spinel CdEr<sub>2</sub>S<sub>4</sub>, on the r2SCAN structure; HSE06 (remark: 4f levels left out); calculated band gap: 2.08 eV; vs measured: optical gap 1.8 eV (spinel, approximate, optical absorption)